rock-salt CaO (Fm-3m), (001) surface, 14.2 Å film / LDA / E_vac − E_VBM 4.39 eV
trigonal InGaSe2 (P3m1, No. 156), nanosheet, 3 layers thick / HSE06@PBE (remark: doubtful) / E_vac − E_VBM 5.66 eV
monoclinic WMoO6 (Pm, No. 6), nanosheet, 2 layers thick / rVV10 (remark: doubtful) / E_vac − E_VBM 8.85 eV
alpha-PbO, nanosheet, 2 layers thick / PBEsol / E_vac − E_VBM 4.34 eV
rhombohedral In4AlP2As3 (R3m, No. 160), (11-20) surface plane, 6.4 Å slab / PBE+D3(BJ) / E_vac − E_VBM 5.04 eV
rhombohedral Cs2O (R-3m, No. 166), (11-20) surface plane, 10.7 Å slab / AM05 / E_vac − E_VBM 1.44 eV
monoclinic ZnSnO3 (C2/m, No. 12), (001) surface plane, 22.6 Å slab / PBEsol / E_vac − E_VBM 7.78 eV
rhombohedral GaAlO3 (R-3, No. 148), (0001) surface plane, 8.8 Å slab / PBEsol / E_vac − E_VBM 6.66 eV
rutile SnO2 (P42/mnm, No. 136), (100) surface plane, 11.9 Å slab / PBE0@PBE / E_vac − E_VBM 9.72 eV; vs experiment: SnO2 (P42/mnm): ionisation energy 8.6 eV
B2NP (R3m), (11-20) surface, 8.7 Å film / PBEsol / E_vac − E_VBM 4.81 eV
tetragonal Ga4AlN5 (I-4, No. 82), (100) surface plane, 14.1 Å slab / HSE06@PBE / E_vac − E_VBM 6.33 eV
cubic HgTe (F-43m, No. 216), (110) surface plane, 11.8 Å slab / optB88-vdW / E_vac − E_VBM 5.10 eV; vs experiment: HgTe (F-43m): ionisation energy 5.5 eV (photoelectric threshold)